Calculated properties

InZn$_2$Mg$_3$ (P4/mmm, tetragonal) by rVV10 -> calculated band gap 0.00 eV
barium carbide (C2/m, monoclinic) by HSE06 -> volume per atom 23.3 Å^3/atom
LaPd2Ag3 (P6/mmm) by PBEsol -> K$_0$ 115 GPa
ZnFeLa$_2$O$_6$ (R$\bar{3}$, rhombohedral), pressurized to 15 GPa by HSE06 -> total magnetic moment per atom 0.20 μ_B/atom
Sb$_3$S$_2$ (I4/mmm, tetragonal) by rVV10 (remark: without LO-TO splitting) -> highest optical phonon frequency at Γ 207 1/cm
Cu$_2$AgMg (I4/mmm, tetragonal) by LDA -> heat of formation -0.06 eV per atom
zincblende zinc sulfide, uniaxial [001] strain of -1% by PBEsol+U+D3(BJ)-ATM -> calculated band gap 2.35 eV [measured: unstrained ZnS (sphalerite, F-43m): band gap = 3.6 eV (at Γ)]
Cs4BeAs2 (R-3m) by PET-OMat-S (machine-learned potential) -> heat of formation -0.40 eV per atom